First-principles data

Formula & System & Method & Remark & Core-level W 4f7/2 binding energy (from the Fermi level, calibrated to one measured line) [eV] & Core-level W 4f7/2 binding-energy shift (relative to the substrate's own line) [eV] \\
\hline
clean W(110) surface & surface W atom (bonded to H and 10 W; level with the adsorbate-free surface's top heavy atom; one of 2 alike) beside reacted SiH4 (split into SiH3 (on W) and H (on W)), adsorbed at an areal density of 0.88/nm² & RPBE ΔSCF on r²SCAN+rVV10 geometries & its lab check passed, but had no case like this; other products may be lower & 31.19 & -0.20 \\